Computed values

LaMnNP (P4/nmm) (AFM, alternating (001) planes) was studied in r²SCAN, where its electronic DOS in a window of about ±0.4 eV centered on the Fermi energy equals 0.190 states/eV per atom, its maximum local spin moment equals 2.010 μ_B and its energy referenced to the solution from a ferromagnetic initial guess equals 2.95 meV per Mn atom.

Sr2CaRhS6 (P21/c) was studied in r2SCAN+rVV10, where its electronic DOS in a window of about ±0.4 eV centered on the Fermi energy equals 0.486 states/eV per atom.

Co4Si (I4/m) (AFM, alternating (001) planes) was studied in WC, where its electronic DOS in a window of about ±0.4 eV centered on the Fermi energy equals 1.529 states/eV per atom and its maximum local spin moment equals 0.005 μ_B.

Si4CSn2Ge (P1) (Cm order with 67% unlike pairs) was studied in GGA-PBEsol, where its electronic DOS in a window of about ±0.4 eV centered on the Fermi energy equals 0.226 states/eV per atom and its total energy minus that of the Cm configuration in which 100% of pairs are unlike equals -2.597 meV/atom.

Within r2SCAN+rVV10, Ti2Nb6C4AsP3 (Cm) is found to have an electronic DOS in a window of about ±0.4 eV centered on the Fermi energy of 0.288 states/eV per atom.

Within GGA-PBEsol, LaPt2Ge2 (I4/mmm) is found to have an electronic DOS in a window of about ±0.4 eV centered on the Fermi energy of 0.645 states/eV per atom.

Within GGA-PBEsol, Ta4Co7Ag (R-3m) (ε_[1-100] = -3%, uniaxial) is found to have an electronic DOS in a window of about ±0.4 eV centered on the Fermi energy of 1.352 states/eV per atom, a spin polarization around the Fermi energy of -0.85 %, a maximum local spin moment of 0.030 μ_B, an elastic strain energy of 12.09 meV/atom and a uniaxial normal stress (compression negative) of -10.30 GPa.

Within r²SCAN, Hf4CuNi3Ge8 (I-42m) (at the lattice parameters of Hf4CuAg3Ge8) is found to have an electronic DOS in a window of about ±0.4 eV centered on the Fermi energy of 0.599 states/eV per atom.

CsVAs2S7 (C2) was studied in GGA-PBEsol, where its electronic DOS in a window of about ±0.4 eV centered on the Fermi energy equals 0.329 states/eV per atom, its spin polarization around the Fermi energy equals 43.81 % and its maximum local spin moment equals 1.356 μ_B.

Within r²SCAN, Sc3RhGaAl2SnGe (Ima2) is found to have an electronic DOS in a window of about ±0.4 eV centered on the Fermi energy of 0.334 states/eV per atom.

Within r2SCAN+D3(BJ), Ta5S8 (C2/m) (+2.4% equibiaxial strain in (100)) is found to have an electronic DOS in a window of about ±0.4 eV centered on the Fermi energy of 0.361 states/eV per atom, an elastic strain energy of 16.29 meV/atom and a ⟨σ∥⟩ (tension positive) of 5.950 GPa.

Li7Mn5O12 (P2/m) (-3% equibiaxial strain in (100)) was studied in GGA-PBEsol, where its electronic DOS in a window of about ±0.4 eV centered on the Fermi energy equals 0.262 states/eV per atom, its spin polarization around the Fermi energy equals -98.61 %, its maximum local spin moment equals 2.148 μ_B, its elastic strain energy equals 14.81 meV/atom and its ⟨σ∥⟩ (tension positive) equals -10.12 GPa.

SrCa2Cr3Ni3P6 (F222) was studied in GGA-PBEsol, where its electronic DOS in a window of about ±0.4 eV centered on the Fermi energy equals 0.629 states/eV per atom.

TaTi4S6Se4 (P3m1) (at the lattice parameters of TaSn4S6Se4) was studied in LAK, where its electronic DOS in a window of about ±0.4 eV centered on the Fermi energy equals 0.504 states/eV per atom.

BaZnGa2Ge (F222) (I-4m2-type ordering) was studied in r²SCAN, where its electronic DOS in a window of about ±0.4 eV centered on the Fermi energy equals 0.296 states/eV per atom.

La2Pt8P (Amm2) (+2.4% uniaxial strain along [100]) was studied in TPSS, where its electronic DOS in a window of about ±0.4 eV centered on the Fermi energy equals 0.467 states/eV per atom.

Within GGA-PBEsol, HfZrTi6Ge4 (Amm2) is found to have an electronic DOS in a window of about ±0.4 eV centered on the Fermi energy of 0.914 states/eV per atom.

C14H10N4Se4 (P-1) (pressurized to 1 GPa) was studied in PBEsol+D3(BJ), where its electronic DOS in a window of about ±0.4 eV centered on the Fermi energy equals 0.132 states/eV per atom.

Within DFT-LDA, C18H10F2N2O4 (P-1) (pressurized to 1 GPa) is found to have an electronic DOS in a window of about ±0.4 eV centered on the Fermi energy of 0.075 states/eV per atom.

CaCrCoC2 (I-4m2) (up-up-down spin configuration) was studied in GGA-PBEsol, where its electronic DOS in a window of about ±0.4 eV centered on the Fermi energy equals 0.687 states/eV per atom, its spin polarization around the Fermi energy equals -4.37 % and its E − E(FM start) equals 0.000 meV per Cr atom.

Ru5RhAl6 (Cmmm) was studied in rev-vdW-DF2, where its electronic DOS in a window of about ±0.4 eV centered on the Fermi energy equals 0.670 states/eV per atom.

Within r2SCAN+rVV10, Ag9Al5In (R3) (remark: doubtful) is found to have an electronic DOS in a window of about ±0.4 eV centered on the Fermi energy of 0.253 states/eV per atom.

Within GGA-PBEsol, MoRu12 (Im-3) (at the lattice parameters of MoAl12) is found to have an electronic DOS in a window of about ±0.4 eV centered on the Fermi energy of 1.351 states/eV per atom.

Within r2SCAN+SOC, Ir3CuAl4 (I4/mmm) (ordering with I4/mmm symmetry, 42% of pairs unlike) is found to have an electronic DOS in a window of about ±0.4 eV centered on the Fermi energy of 0.248 states/eV per atom.